* Al2O3/GaN(0001) interface, O atom (bonded to 1 H at 0.97 Å and 2 Al at 1.81 to 1.89 Å; bonded to the added H; 3.1 Å into the amorphous Al2O3 from the interface at the Ga face (0001) of GaN) at an O vacancy with added H (charge +3; 2.7 Å into the amorphous Al2O3 from the interface at the Ga face (0001) of GaN) in a stack: r2SCAN ΔSCF on HSE06 geometries (remark: atoms' shifts narrowly missed their lab check; one small model of the interface; the glass has partly ordered; includes a wider rearrangement of the stack; atoms move off their sites; the passivant doesn't stay bonded at the defect) O 1s binding energy shift with respect to the same atom without the defect 3.90 eV
* a-InGaZnO (In:Ga:Zn = 1:3:6), O atom (neighbours Zn at 1.89 Å (which has 4 O), Zn at 2.02 Å (4 O), Ga at 2.02 Å (5 O), Zn at 2.03 Å (4 O); 3.12 Å from the defect) at an O vacancy with one H 3.6 Å away (charge -1; as H on metal; the missing O was bonded to 4 Zn; the metals nearest to the vacant site are Zn at 1.6 Å, In at 1.6 Å, Zn at 1.9 Å, Zn at 3.3 Å and Zn at 3.5 Å): HSE06 ΔSCF on r2SCAN geometries (remark: not checked against measurements; a learned potential made the glass; metals trap two of the electrons, and in HSE06 such forms are almost never as stable as charge +1; without the cell's charged background, about 0.2 eV higher per unit of positive charge) O 1s binding energy relative to the average for oxygen in the defect-free film -0.40 eV
* monoclinic ZrO2, Cl_O–La_Zr complex, charge +2, on the O site with 3 Zr at 2.05 to 2.16 Å, atom: O with 1 Cl at 1.81 Å, 2 Zr at 2.20 to 2.27 Å and 1 La at 2.43 Å, 1.8 Å from the defect: r2SCAN ΔSCF (remark: such values missed their lab check) oxygen 1s core-electron binding energy minus its value at the same site in the defect-free lattice 1.67 eV, O 1s core-level binding energy shift relative to the average over O sites in the perfect crystal 1.45 eV, initial-state component of the oxygen 1s XPS chemical shift, referenced to the same crystallographic site in the defect-free host 2.20 eV, final-state contribution to the O 1s core-level shift relative to the same site in the perfect crystal -0.53 eV
* clean Pd(111) surface, O atom (in OH; bonded to H, and to 2 Pd of the surface; donating an H bond to O) of reacted H2O2 (split into 2 × OH (on Pd)), coverage 0.95 per nm²: r2SCAN ΔSCF on r2SCAN+rVV10 geometries (remark: not checked against measurements; other products may be lower) O 1s core-level shift relative to O bonded to H and O in gas-phase H2O2 (adsorbate-free surface's work function added) -6.06 eV, initial-state part of the O 1s shift (relative to O bonded to H and O in gaseous H2O2, after adding the adsorbate-free surface's work function) -0.68 eV, final-state (screening) part of the O 1s shift (relative to O bonded to H and O in gaseous H2O2, after adding the adsorbate-free surface's work function) -5.38 eV
* amorphous In-Ga oxide (In:Ga = 1:2), O atom (neighbours Ga at 1.88 Å (which has 4 O), Ga at 1.88 Å (5 O), In at 2.20 Å (5 O); 2.26 Å from the defect) at an O vacancy (charge +2; the missing O was bonded to 2 In and 2 Ga; nearest metals In at 2.0 Å, Ga at 2.3 Å, Ga at 2.4 Å, In at 2.5 Å and In at 3.5 Å): LAK ΔSCF on r2SCAN geometries (remark: not checked against measurements; a learned potential made the glass; without the cell's charged background, about 0.2 eV higher per unit of positive charge) O 1s binding energy relative to the average for oxygen in the defect-free film 0.21 eV
* α-cristobalite SiO2(101) with 4.9 single silanols per nm², O atom (in C5H7CuO2; bonded to C and Cu; one of 2 alike) of the adsorbed product of the step O-H* + Cu(acac)2 → O-Cu(acac)* + Hacac, coverage 0.61 per nm²: PBEsol ΔSCF on r2SCAN+rVV10 geometries (remark: not checked against measurements; the product may have lower forms) XPS chemical shift of O 1s vs. O bonded to 2 H in H2O(g) -1.94 eV
* a-In-Ga-O (cation ratio In:Ga = 1:5), O atom (neighbours Ga at 1.87 Å (which has 4 O), Ga at 1.88 Å (5 O), Ga at 1.90 Å (3 O); 2.64 Å from the defect) at interstitial H (charge -1; as H on metal; nearest metals Ga at 1.5 Å, Ga at 3.0 Å, Ga at 3.0 Å, Ga at 3.2 Å and Ga at 3.3 Å): LAK ΔSCF on r2SCAN geometries (remark: not checked against measurements; a learned potential made the glass; usually not the lowest form at this charge; without the cell's charged background, about 0.2 eV higher per unit of positive charge) O 1s binding energy relative to the average for oxygen in the defect-free film 0.08 eV
* amorphous In-Zn oxide (In:Zn = 5:1), O atom (neighbours Zn at 1.94 Å (which has 4 O), In at 2.05 Å (5 O), In at 2.20 Å (6 O), In at 2.27 Å (6 O)), defect-free, quenched sample 7: HSE06 ΔSCF on r2SCAN geometries (remark: not checked against measurements; a learned potential made the glass) O 1s binding energy relative to the average for oxygen in the defect-free film 0.00 eV
* zincite (ZnO), Na_Zn–S_O complex, charge +1, atom: O with 1 S at 1.73 Å, 2 Zn at 2.06 to 2.08 Å and 1 Na at 2.19 Å, 1.6 Å from the defect: PBEsol ΔSCF on r2SCAN geometries (remark: such values missed their lab check) O 1s XPS chemical shift relative to the defect-free host 1.34 eV
* amorphous In-Ga-Zn oxide (In:Ga:Zn = 5:1:3), O atom (neighbours Zn at 1.91 Å (which has 4 O), Zn at 1.97 Å (4 O), In at 2.20 Å (4 O), In at 2.33 Å (4 O); 2.63 Å from the defect) at an O vacancy with one H 2.5 Å away (charge -1; as H on metal; the missing O was bonded to 3 In and 1 Zn; the metals nearest to the vacant site are In at 1.6 Å, In at 1.8 Å, Zn at 2.7 Å, In at 2.7 Å and In at 3.3 Å): LAK ΔSCF on r2SCAN geometries (remark: not checked against measurements; a learned potential made the glass; metals trap two of the electrons, and in HSE06 such forms are almost never as stable as charge +1; without the cell's charged background, about 0.2 eV higher per unit of positive charge) O 1s binding energy relative to the average for oxygen in the defect-free film -0.58 eV
* rhombohedral LaAlO3, Sr_La–H_i complex, charge 0, atom: O with 1 H at 0.99 Å, 2 Al at 1.96 to 2.06 Å, 3 La at 2.56 to 2.96 Å and 1 Sr at 2.87 Å, 1.0 Å from the defect: r2SCAN ΔSCF (remark: such values missed their lab check) O 1s XPS chemical shift relative to the defect-free host 2.35 eV, initial-state contribution to the O 1s core-level shift relative to the perfect crystal 1.78 eV, final-state contribution to the O 1s core-level shift relative to the perfect crystal 0.57 eV
* a-InGaZnO (In:Ga:Zn = 4:2:3), O atom (neighbours Ga at 1.87 Å (which has 4 O), In at 2.13 Å (4 O), In at 2.28 Å (6 O), In at 2.40 Å (6 O); H at 2.15 Å; 2.15 Å from the defect) at an O vacancy with one H 2.2 Å away (charge -1; as H on metal; the missing O was bonded to 2 In and 2 Ga; the metals nearest to the vacant site are In at 1.5 Å, Zn at 1.7 Å, In at 2.3 Å, Ga at 2.8 Å and Ga at 3.7 Å): LAK ΔSCF on r2SCAN geometries (remark: not checked against measurements; a learned potential made the glass; metals trap two of the electrons, and in HSE06 such forms are almost never as stable as charge +1; without the cell's charged background, about 0.2 eV higher per unit of positive charge) O 1s binding energy relative to the average for oxygen in the defect-free film -0.22 eV